{"compound": "AlGaN2", "space_group": "Pmc21", "method": "LDA", "remark": "doubtful: it includes the strain energy of another functional's geometry", "energy of mixing from GaN and AlN in the P63mc structure [meV/atom]": 2.839}
{"compound": "ordered Al0.125Ga0.875N", "space_group": "No. 156", "method": "PBE", "energy of mixing from GaN and AlN in the P63mc structure [meV/atom]": 2.458}